DFT results

Crystal	Symmetry	Case	Functional	Remark	Result
substrate-free HfO2 film 8 cation layers thick, cut parallel to the (100) plane of the tetragonal P42/nmc crystal	-	indexing cell 3.6 Å × 3.6 Å × 5.2 Å, H2O uptake of 3 per 37 Å² per side	LDA on r2SCAN+rVV10 geometries	not checked against measurements; it may have no barrier to the lower form; only metastable	energy with respect to the bulk monoclinic (P21/c) phase and isolated H2O at 0 K -39.8 meV per cation
organosilicate glass (SiCOH) with one methyl group to three Si (modelled as Si30C10O55H30)	-	one N2 molecule, at one cell's lowest site, centred 3.24 Å from the nearest atom of the undisturbed glass, closest contact N to H 2.99 Å	PBE0-D3(BJ) on r2SCAN+rVV10 geometries	not checked against measurements; the glass is a bond-switching model	E_sol (vs. free gas, < 0 if bound) -0.29 eV
pristine (110) facet of rutile-phase SnO2	-	etch step HCl(g) → Cl (on 1 Sn) + H (on 1 O) (HCl splitting its H-Cl bond, starting over Sn and O), 1.29 nm² slab model	r2SCAN+rVV10	sensitive to the slab's thickness; charges from the smooth valence density	Bader charge summed over all atoms from the incoming gas in the adsorbed-product configuration 0.08 e
Ga-doped wurtzite AlN with Ga on 16.7% of cation sites	-	fully relaxed, one Al40Ga8N48 SQS, uniform switching through the layered hexagonal (P6_3/mmc) structure	DFT-PBEsol	-	½ΔP on switching, c-axis component 134.5 μC/cm2
hydroxylated (-111) surface of monoclinic ZrO2 with 4.5 bridging OH groups per nm²	-	O atom (in C5H7O2; bonded to C, and to 2 Zr of the surface) of reacted acetylacetone (enol) (split into C5H7O2 (on Zr) and H (on O)), θ = 0.75 nm⁻²	HSE06 ΔSCF on r2SCAN+rVV10 geometries	its lab check passed, but had no case like this; other products may be lower	O 1s core ionization energy (relative to the vacuum level of the surface with no adsorbate, calibrated using one experimental peak) 536.41 eV; O 1s CLS relative to the substrate component 1.78 eV
Pt5AgSi	P4/mmm	-	DFT-PBEsol	not checked against measurements	EPC constant λ 0.396; a-axis transport EPC constant 0.384; transport electron-phonon coupling constant λ_tr along c 0.412; logarithmic average phonon frequency ω_log 11.2 meV
Br-Ge(100) surface (2×1, 1 Br on each dimer atom)	-	etch step (*Ge)2GeBr2 + HF(g) → (*Ge)GeBr2F + *GeH (HF breaking the Ge-Ge back bond; once the site has reacted with 1 Br2), 1.28 nm² slab model	r2SCAN+rVV10	not checked against measurements; includes the strain of a crowded layer	E_ads of the reactant (negative if bound) -0.28 eV; reaction energy ΔE at the best site identified (product minus isolated reactants) 0.43 eV
a shorted capacitor of polar (Pca21) Hf0.5Zr0.5O2 (001) between Mo(110) electrodes	-	8 cation planes thick, ordered alloy, bcc Mo strained to fit the film, abrupt single-domain model, polarization counted from cubic fluorite, with 1/2 O removed and 1/2 N added for each outermost cation at its top interface, polarized away from the top interface, planes counted from the interface that the polarization points away from	r2SCAN+rVV10	not checked against measurements	average Bader charge of the cations in cation plane 7 2.66 e; average Bader charge of the cations in cation plane 8 2.26 e
reaction of WO2Cl2 with HI to form WO2ClI and HCl in the gas phase	-	-	PW6B95-D3(BJ)//ωB97X-D3(BJ)	the same calculation in ωB97M-V missed its lab check on activation energies	enthalpy barrier at 298 K with respect to the free reactants on the singlet potential energy surface 55.7 kJ/mol
gas-phase reaction SiI(NMe2)3 → SiI(NMe2)2 + NMe2	-	-	r2SCAN-D4//PBE0-D3(BJ)	not checked against measurements	BDE_298 358.0 kJ/mol
amorphous oxide with a metal composition of In:Ga:Zn = 3:1:1	-	O atom (bonded to 1 In, 1 Ga and 1 Zn; 2.98 Å from the defect) at an O vacancy holding two H (charge +2; as one H on metal and a hydroxyl; the missing O was bonded to 3 In; nearest metals In at 1.8 Å, In at 2.5 Å, In at 2.7 Å, Zn at 3.3 Å and In at 3.5 Å)	DFT-r2SCAN	not checked against measurements; a learned potential made the glass; without the cell's charged background, about 0.2 eV higher per unit of positive charge; with the core hole its sign may differ	initial-state ΔBE(O 1s) vs. the O mean in the defect-free film -0.79 eV; initial-state O 1s core-level binding energy shift relative to the same atom in the defect-free structure -0.01 eV
gas-phase reaction SiMe3(NMe2) + H2O → SiMe2(NMe2)(OH) + CH4	-	-	PBE0-D3(BJ)	-	imaginary frequency of the transition state (absolute value) 1197 cm⁻¹; O-H distance of the breaking bond at the TS 1.244 angstrom; Si-C distance of the breaking bond at the TS 2.259 angstrom; R_TS(C-H) for bond formation 1.341 angstrom; R_TS(Si-O) for bond formation 2.000 angstrom